Simulation summary

According to r2SCAN with spin–orbit coupling, p-type carriers in La$_{3}$RuI$_{3}$ in P2$_{1}$/m, monoclinic (remark: The undoped crystal's own electrons and holes change the coefficient by 10 μV/K or more up to 10²⁰ per cm³ at 300 K, up to 10²⁰ at 600 K and up to 10²¹ at 900 K, and the second set's often at heavier doping and lower temperature too. Those values hang on the overlap, and on giving electrons and holes the same relaxation time. r2SCAN can close a real gap. HSE06 gives these bands a gap of 0.14 eV) has a Seebeck coefficient at 600 K and a carrier concentration of 1e+18 cm⁻³ of 19 μV K⁻¹, a Seebeck coefficient at 600 K and a carrier concentration of 1e+19 cm⁻³ of 21 μV K⁻¹, a Seebeck coefficient at 600 K and a carrier concentration of 1e+20 cm⁻³ of 41 μV K⁻¹ and a Seebeck coefficient at 600 K and a carrier concentration of 1e+21 cm⁻³ of 52 μV K⁻¹.

According to r2SCAN with spin–orbit coupling, electrons in BaCuSeF in P4/nmm has a Seebeck coefficient at 900 K and a carrier concentration of 1e+18 cm⁻³ of -556 μV K⁻¹, a Seebeck coefficient at 900 K and a carrier concentration of 1e+19 cm⁻³ of -360 μV K⁻¹ and a Seebeck coefficient at 900 K and a carrier concentration of 1e+20 cm⁻³ of -177 μV K⁻¹.

According to r2SCAN+rVV10, Ag3AsSe4 in Pmn21 has a volume per atom of 24.6 Å3/atom.

At the r²SCAN level, Ag$_{2}$HgSiSe$_{2}$S$_{2}$ in Fmm2, orthorhombic shows a largest longitudinal piezoelectric stress constant of 0.35 C m⁻², a maximum longitudinal piezoelectric coefficient d$_{33}$* of 9.3 pC/N, a maximum shear piezoelectric coefficient d of 24.1 pC/N, an absolute value of the hydrostatic piezoelectric modulus d$_{h}$ of 2.1 pC/N, a largest longitudinal piezoelectric voltage constant of 60.9 mV m/N and a highest electromechanical coupling constant K² (thickness mode) of 0.9 %.

At the HSE06 with spin–orbit coupling level, electrons in SnN2S2 in C2/m shows a Seebeck coefficient at 600 K and a carrier concentration of 1e+18 cm⁻³ of -658 μV K⁻¹, a Seebeck coefficient at 600 K and a carrier concentration of 1e+19 cm⁻³ of -459 μV K⁻¹, a Seebeck coefficient at 600 K and a carrier concentration of 1e+20 cm⁻³ of -262 μV K⁻¹ and a Seebeck coefficient at 600 K and a carrier concentration of 1e+21 cm⁻³ of -76 μV K⁻¹.

At the r²SCAN level, ordered Cd$_{0.5}$Zn$_{0.5}$S in Pmc2$_{1}$, orthorhombic shows a mean coefficient of linear thermal expansion at 1300 K of 7.4 ppm/K.

According to HSE06, CuAuGa$_{2}$S$_{4}$ in I$\bar{4}$, tetragonal has an optical dielectric constant of 6.89, a refraction index of 2.63, a linear birefringence of 0.034, a normal-incidence reflectance below the band gap of 0.201 and a clamped-ion polarisability of 25.1 Å³ per formula unit.

At the r²SCAN level, ordered CdSn$_{0.5}$Si$_{0.5}$P$_{2}$ in I$\bar{4}$, tetragonal (300 K) shows a phonon frequency below which 50% of the heat is carried of 34 1/cm and a phonon frequency below which 90% of the heat is carried of 62 1/cm.

According to r²SCAN, Sr$_{3}$Al$_{3}$Ge$_{2}$SbO$_{14}$ in P321, trigonal has a pressure derivative of the highest mode frequency of 4.8 cm-1/GPa, a Grüneisen parameter γ$_{i}$ of the highest-wavenumber mode of 0.59, a lowest mode Grüneisen parameter γ$_{i}$, excluding modes below 50 cm-1 of -0.6 and a bulk modulus of 108 GPa.

Experimentally, GaP (zincblende, F-43m) has a zone-centre LO phonon of 401 cm⁻¹ (infrared lattice spectra). At the r²SCAN level, gallium(III) phosphide in P4$_{2}$/mnm, tetragonal shows a frequency of the strongest IR mode of 365 1/cm, a band strength A of the most intense IR absorption of 276 km/mol, a total intensity of the IR-active modes of 609 km/mol and a highest polar LO phonon frequency of 414 1/cm.

According to r²SCAN, ZrFeIrAl in F-43m has a frequency of the strongest IR mode of 244 1/cm, a band strength A of the most intense IR absorption of 1913 km/mol, a total intensity of the IR-active modes of 2771 km/mol and a highest polar LO phonon frequency of 311 1/cm.

According to r²SCAN, Ca6MnN5 in P63/mcm has a vibrational free energy F$_{vib}$ at T = 50 K of 55 meV per atom, a vibrational free energy F$_{vib}$ at T = 100 K of 53 meV per atom, a vibrational free energy F$_{vib}$ at T = 200 K of 43 meV per atom, a vibrational free energy F$_{vib}$ at T = 298 K of 24 meV per atom, a vibrational free energy F$_{vib}$ at T = 600 K of -72 meV per atom and a vibrational free energy F$_{vib}$ at T = 1000 K of -257 meV per atom.